DFT results

PBEsol on rescaled r2SCAN geometries predicts that the Mn-C pair (Mn on Ru's site and interstitial C) in Ru (P63/mmc) (96-site supercell) (remark: not checked against measurements; the functionals find different magnetic states; only an order of magnitude, with no vibrational entropy) has a log₁₀ K_pair at 100 °C (dilute-limit equilibrium ratio of pair concentration to the product of isolated-solute concentrations, all per host atom) of 6.1 and a log₁₀ K_pair at 400 °C (dilute-limit equilibrium ratio of pair concentration to the product of isolated-solute concentrations, all per host atom) of 3.7.